ordered CuGaTe$_{0.5}$S$_{1.5}$ in C2, No. 5, electrons by r2SCAN + spin-orbit coupling -> maximum S²σ/τ at 300 K 1.5 ×10¹⁰ W/(m K² s), maximum S²σ/τ at 600 K 5.3 ×10¹⁰ W/(m K² s), maximum S²σ/τ at 900 K 15 ×10¹⁰ W/(m K² s)
3R-tungsten disulphide in R3m, No. 160, absolute temperature 600 K by r2SCAN+rVV10 -> median mean free path Λ of thermal energy carriers 150 nm, median phonon group velocity (heat-carrying modes) 2.9 km/s, κ-weighted median phonon relaxation time 31 ps
ordered Sr$_{0.5}$Ca$_{0.5}$S in R-3m, No. 166, holes by HSE06 + spin-orbit coupling -> highest power factor normalised by the relaxation time at 300 K with a Seebeck coefficient of magnitude no less than 100 microvolts per K 8.4 ×10¹⁰ W/(m K² s)
MnAl$_{2}$TiO$_{6}$ in R3, No. 146, absolute temperature 600 K by r2SCAN+U -> 50% thermal conductivity accumulation frequency at 100 nm grain size 104 cm-1, 90% thermal conductivity accumulation frequency at 100 nm grain size 347 cm-1
Sr$_{2}$NbO$_{3}$N in Cmcm, No. 63, electrons by HSE06 + spin-orbit coupling -> thermoelectric power (TEP) at 600 K with doping of 1e+18 per cubic centimetre -539 μV K⁻¹, thermoelectric power (TEP) at 600 K with doping of 1e+19 per cubic centimetre -341 μV K⁻¹, thermoelectric power (TEP) at 600 K with doping of 1e+20 per cubic centimetre -146 μV K⁻¹
Ti3VN4 in Pm-3m by r2SCAN meta-GGA -> max. phonon frequency 618 cm-1, phonon band centre 394 cm-1, Debye temperature from the first moment of the phonon density of states 756 K, largest gap in the phonon spectrum 155 cm-1, phonon zero-point energy E$_{ZP}$ 73.3 meV per atom, specific heat c$_{v}$ at 298 K 0.584 J/(g K)
GdFeO3-type barium zirconium trisulfide by r2SCAN + spin-orbit coupling (remark: The undoped crystal's own electrons and holes change the coefficient by 10 μV/K or more up to 10¹⁸ per cm³ at 900 K, and the second set's often at heavier doping and lower temperature too. Those values hang on the gap, and on giving electrons and holes the same relaxation time. r2SCAN usually makes a gap too narrow. HSE06 gives these bands a gap of 1.75 eV) -> conductivity-to-relaxation-time ratio (undoped, a direction, 900 K) 0.0052 ×10¹⁸ per Ω m s, conductivity-to-relaxation-time ratio (undoped, b direction, 900 K) 0.0073 ×10¹⁸ per Ω m s, intrinsic c-axis conductivity per unit relaxation time (σ$_{c}$/τ) at T = 900 K 0.0048 ×10¹⁸ per Ω m s
Li6CuB4O10 in P-1, at 300 K by r2SCAN meta-GGA -> κ$_{ph}$ ∥ a 4.0 W/(m K), lattice thermal conductivity along the b axis 3.7 W/(m K), κ$_{ph}$ ∥ c 3.6 W/(m K)
Ba3ScTe5 in P63/mcm by r2SCAN + spin-orbit coupling (remark: The undoped crystal's own electrons and holes change the coefficient by 10 μV/K or more up to 10²⁰ per cm³ at 300 K, up to 10²¹ at 600 K and up to 10²¹ at 900 K, and the second set's often at heavier doping and lower temperature too. Those values, of which some even have their sign reversed, hang on the overlap, and on giving electrons and holes the same relaxation time. r2SCAN can close a real gap. HSE06 gives these bands no gap) -> conductivity-to-relaxation-time ratio (undoped, a direction, 300 K) 0.55 ×10¹⁸ per Ω m s, conductivity-to-relaxation-time ratio (undoped, a direction, 600 K) 0.38 ×10¹⁸ per Ω m s, conductivity-to-relaxation-time ratio (undoped, a direction, 900 K) 0.32 ×10¹⁸ per Ω m s, intrinsic c-axis conductivity per unit relaxation time (σ$_{c}$/τ) at T = 300 K 410 ×10¹⁸ per Ω m s, intrinsic c-axis conductivity per unit relaxation time (σ$_{c}$/τ) at T = 600 K 420 ×10¹⁸ per Ω m s, intrinsic c-axis conductivity per unit relaxation time (σ$_{c}$/τ) at T = 900 K 410 ×10¹⁸ per Ω m s
Rb2NiF4 in I4/mmm, at 300 K by r2SCAN+U -> size of cubic forces relative to harmonic forces in per cent for classical thermal motion 27, four-phonon percentage of the total scattering rate of heat-carrying phonons 9, wave-like tunneling share of κ$_{L}$ in percent 7
Al$_{5}$P$_{3}$Se$_{3}$ in Pmm2, No. 25, absolute temperature 300 K by r2SCAN meta-GGA -> κ$_{ph}$ ∥ a 25 W/(m K), lattice thermal conductivity along the b axis 10 W/(m K), κ$_{ph}$ ∥ c 12 W/(m K)
ordered Mg$_{0.9375}$Zn$_{0.0625}$O in P4/mmm, No. 123, absolute temperature 600 K by r2SCAN meta-GGA -> size of cubic forces relative to harmonic forces in per cent for classical thermal motion 17, four-phonon percentage of the total scattering rate of heat-carrying phonons 14
GaTi$_{4}$N$_{3}$ in P6$_{3}$/mmc, No. 194 by r2SCAN meta-GGA -> maximum phonon energy 77 meV
Cu2SiTe2Se in Cmc21, electrons by HSE06 + spin-orbit coupling -> thermoelectric power (TEP) at 300 K with doping of 1e+18 per cubic centimetre -503 μV K⁻¹, thermoelectric power (TEP) at 300 K with doping of 1e+19 per cubic centimetre -308 μV K⁻¹, thermoelectric power (TEP) at 300 K with doping of 1e+20 per cubic centimetre -137 μV K⁻¹, thermoelectric power (TEP) at 300 K with doping of 1e+21 per cubic centimetre -40 μV K⁻¹
gamma-manganese monosulfide, absolute temperature 300 K by r2SCAN meta-GGA -> size of cubic forces relative to harmonic forces in per cent for classical thermal motion 23, four-phonon percentage of the total scattering rate of heat-carrying phonons 31, wave-like tunneling share of κ$_{L}$ in percent 0.00
BaInGeF in P4/nmm by r2SCAN+rVV10 -> average vibrational frequency of the barium atoms 92 cm-1, average vibrational frequency of the indium atoms 107 cm-1, average vibrational frequency of the germanium atoms 132 cm-1, average vibrational frequency of the fluorine atoms 218 cm-1
Li$_{2}$CeP$_{2}$ in P-3m1, No. 164, holes by r2SCAN + spin-orbit coupling (remark: The undoped crystal's own electrons and holes change the coefficient by 10 μV/K or more up to 10¹⁸ per cm³ at 600 K and up to 10¹⁹ at 900 K, and the second set's often at heavier doping and lower temperature too. Those values hang on the gap, and on giving electrons and holes the same relaxation time. r2SCAN usually makes a gap too narrow. HSE06 gives these bands a gap of 1.36 eV) -> thermoelectric power (TEP) at 300 K with doping of 1e+18 per cubic centimetre 740 μV K⁻¹, thermoelectric power (TEP) at 300 K with doping of 1e+19 per cubic centimetre 541 μV K⁻¹, thermoelectric power (TEP) at 300 K with doping of 1e+20 per cubic centimetre 345 μV K⁻¹, thermoelectric power (TEP) at 300 K with doping of 1e+21 per cubic centimetre 158 μV K⁻¹
half-Heusler YNiBi in F-43m, No. 216 by r2SCAN meta-GGA -> powder SHG coefficient 662 pm/V, largest nonlinear optical coefficient d with fundamental and second harmonic polarised in the same direction 904 pm/V, RI 4.433, Miller coefficient 0.102 pm/V
Sr3Gd4O9 in R3, at 300 K by r2SCAN meta-GGA -> median mean free path Λ of thermal energy carriers 32 nm, median phonon group velocity (heat-carrying modes) 2.6 km/s, κ-weighted median phonon relaxation time 9.3 ps
CaY$_{2}$SnO$_{6}$ in R3, No. 146 by r2SCAN meta-GGA (remark: signs depend on the cell's orientation) -> piezoelectric stress constant (e$_{11}$) -0.13 C m⁻², piezoelectric stress constant (e$_{14}$) 0.02 C m⁻², piezoelectric stress constant (e$_{15}$) -0.06 C m⁻², piezoelectric stress constant (e$_{22}$) 0.04 C m⁻², piezoelectric stress constant (e$_{31}$) -0.43 C m⁻², piezoelectric stress constant (e$_{33}$) -0.78 C m⁻²
Bi$_{2}$SeS$_{2}$ in Immm, No. 71 by r2SCAN+rVV10 (remark: has imaginary modes) -> max. phonon frequency 284 cm-1, frequency of the uppermost LO branch as q → 0 263 cm-1
CdZnTe2 in R3m by HSE06 + spin-orbit coupling -> intrinsic carrier density at 900 K 2.6e+15 per cm³
SrMg$_{2}$F$_{6}$ in P-31m, No. 162, absolute temperature 300 K by r2SCAN meta-GGA -> κ$_{ph}$ ∥ a 6.0 W/(m K), lattice thermal conductivity along the b axis 6.0 W/(m K), κ$_{ph}$ ∥ c 4.3 W/(m K)
szomolnokite (FeSO$_{4}$·H$_{2}$O) by r2SCAN+U -> vibrational free energy at 50 K 140 meV per atom, vibrational free energy at 100 K 138 meV per atom, vibrational free energy at 200 K 131 meV per atom, vibrational free energy at 298 K 118 meV per atom, vibrational free energy at 600 K 51 meV per atom, vibrational free energy at 1000 K -85 meV per atom